Simulation summary

PbSi₃₁ (space group I4̄3m) by DFT (r2SCAN) => crystallographic density D_x 2.71 g/cm³, energy above the lowest-energy combination of other phases 40 meV atom⁻¹, cohesive energy of the solid 4.57 eV per atom
Ni3Ge2 (space group P-6m2) by DFT (r2SCAN) => net magnetization 0.0 Bohr magnetons per atom
PrNi₇ (space group C2/m) by DFT (r2SCAN) (remark: 4f moments left out) => maximum magnetic moment on an individual atom 0.79 μB, μ_0M_s 0.37 T, magnitude of the spin polarisation P at the Fermi energy 61 %, energetic preference for ferromagnetism over the lowest-lying alternative ordering 23 meV per magnetic atom
GaBF4 (space group P213) by DD-r2SCANH with spin-orbit coupling => computed VBM–CBM gap 8.6 eV
MgPd₆In₅ (space group Cmmm) by DFT (r2SCAN) => computed VBM–CBM gap 0.0 eV
NaHf₅Ti₂Si₇Te₇ (space group C2/c) by DFT (r2SCAN) => bulk modulus B 35 GPa
Y₈Rh₃Pd₂₁ (space group P4/mmm) by DFT (r2SCAN) => bulk modulus B 140 GPa
In3AlSe4 (space group I-42m) by hybrid DFT (HSE06) => computed VBM–CBM gap 0.3 eV
Pd₅Pt₄Bi (space group I4/mmm) by DFT (r2SCAN) => bulk modulus B 189 GPa
ThTaN₃ (space group Pnma), (0 1 0) surface by DFT (r2SCAN) => valence band maximum below the vacuum level 4.9 eV
ScHf3N4 (space group Pm-3m), (100) surface, sites: 1 by RPA, on RPBE's structures => hydrogen adsorption energy in the random phase approximation -0.71 eV
Mg₃V₂O₈ (space group Cmce), neutral O-site vacancy, O-rich by r2SCAN+rVV10 => E_f 5.7 eV
Ni₃GeN (space group Cmcm) by DFT-PBEsol => bulk modulus B 192 GPa
Be₂Si₃C₄ (space group P4̄2m) by hybrid DFT (HSE06) => formation energy per atom 0.0 eV per atom
La₂Ru (space group Pnma), (0 1 0) surface by DFT (r2SCAN) => workfunction 2.7 eV
BaSrZnTeO₆ (space group F4̄3m), (1 1 1) surface by band alignment in G0W0 (on r2SCAN's bands) (remark: from the mean of two faces 0.5 eV apart; about 1.4 eV more on a face of like energy; the crystal distorts in a learned potential) => E_vac − E_VBM at the G0W0 level 6.55 eV, G0W0 electron affinity 2.97 eV
K₂SrO₂ (space group Pbcn) by hybrid DFT (HSE06) => net magnetization 0.0 Bohr magnetons per atom
Bi₃Ta₄SbO₁₆ (space group P2/c), (1 0 0) surface, slab: large by the study of adsorption in HSE06+D4 (starting from r2SCAN's structures) => adsorption energy E_ads of OH calculated using HSE06 with the D4 dispersion correction 1.75 eV
Ca₈Ge₁₁MoO₃₂ (space group C2) by DFT (r2SCAN) (remark: the magnetic order is undecided) => maximum magnetic moment on an individual atom 1.02 μB, μ_0M_s 0.04 T, energetic preference for ferromagnetism over the lowest-lying alternative ordering 0.0 meV per magnetic atom
B3CN3 (space group Cc) by hybrid DFT (HSE06) => computed VBM–CBM gap 1.8 eV
MoTe₂O₇ (space group P2₁/c) by hybrid DFT (HSE06) => computed lowest direct bandgap 4.10 eV, computed energy gap including spin-orbit interaction 4.02 eV
K₅Hf₁₂N₁₈ (space group P2/m) by DFT (r2SCAN) => crystallographic density D_x 8.58 g/cm³, energy above the lowest-energy combination of other phases 35 meV atom⁻¹, cohesive energy of the solid 6.36 eV per atom, electronic DOS g(E_F) 0.32 per eV per atom
Mo₂Re₃O₂N₈H₅ (space group P3m1) by hybrid DFT (HSE06) => computed VBM–CBM gap 0.0 eV
Y₅Pd₃ (space group P6₃/mcm) by DFT (r2SCAN) => mean atomic volume 24 Å³ per atom
Ba₂RuTaO₆ (space group Fm3̄m), (1 0 0) surface by DFT (r2SCAN) => γ_surf 1.3 J/m2
Sc₉Mg₃O₂ (space group P3̄m1) by DFT (r2SCAN) => bulk modulus B 73 GPa
Pd₂GaSn₃ (space group R3m), (011̄8) surface by DFT (r2SCAN) => γ_surf 0.7 J/m2
CaSn₂Te₃ (space group I4/mmm) by DFT (r2SCAN) => formation energy per atom -0.8 eV per atom
Mn₈Co₁₃Sb₈ (space group F4̄3m) by DFT (r2SCAN) => crystallographic density D_x 8.73 g/cm³, energy above the lowest-energy combination of other phases 41 meV atom⁻¹, cohesive energy of the solid 3.84 eV per atom, electronic DOS g(E_F) 0.36 per eV per atom
TlBa₆Ru₄NbO₁₈ (space group P3̄m1) by r2SCAN+rVV10 => bulk modulus B 77 GPa
Zr₃Ni₂Si₃ (space group Pnma), (1 0 1) surface, spin polarisation off by DFT (r2SCAN) => γ_surf 1.7 J/m2
Ba2P (space group R-3m) by DFT (r2SCAN) => bulk modulus B 13 GPa